| Formula | Symmetry | Case | Method | Remark | Result |
|---|---|---|---|---|---|
| ClHgIn | I4/mmm | Pb substitutional on In, sublattice concentration 1/10 | r2SCAN+SOC | - | DOS within ~0.4 eV of EF 0.181 states/eV per atom |
| Ge3Pu | Pm-3m | Si substitutional on Ge, with 16.7% silicon | PBEsol+SOC | not the ground state | DOS within ~0.4 eV of EF 1.218 states/eV per atom; total spin magnetic moment of the cell 7.775 μ_B; largest single-site spin moment (m_max) 3.967 μ_B; largest orbital moment magnitude on any atom 1.915 μ_B |
| Cr3FeNb2 | R-3m | Ti substitutional on Nb, sublattice concentration 1/8 | DFT (r2SCAN) | - | DOS within ~0.4 eV of EF 0.821 states/eV per atom; near-EF spin polarization 26.73 %; total spin magnetic moment of the cell 12.93 μ_B; largest single-site spin moment (m_max) 2.500 μ_B |
| Mo3TiV4 | P4/mmm | neutral Ti-on-vanadium antisite defect, simulation box of 32 atoms | hybrid DFT (HSE06) | - | DOS within ~0.4 eV of EF 0.961 states/eV per atom |
| CaCu2GaGe | Imm2 | neutral Ge-site vacancy, simulation box of 25 atoms | hybrid DFT (HSE06) | - | DOS within ~0.4 eV of EF 0.316 states/eV per atom |
| Al2S6Y3 | C2/m | - | hybrid DFT (HSE06) | - | DOS within ~0.4 eV of EF 0.411 states/eV per atom |
| InSTi2 | R3m | neutral O interstitial, simulation box of 28 atoms | DFT (LDA) | - | DOS within ~0.4 eV of EF 0.689 states/eV per atom |
| FeSi | Pm-3m | - | optB88-vdW | - | DOS within ~0.4 eV of EF 0.487 states/eV per atom |